Formula	Symmetry	Functional	Heat of formation [eV/atom]
Cu2CdSiTe4	Ama2	r2SCAN	-0.21
SrAg₃Ga	I4mm	PBEsol	-0.22
MgYAu₂	P6₃/mmc	HSE06	-0.80
Zr₃TiNb₂Ge₄	Amm2	PBEsol	-0.79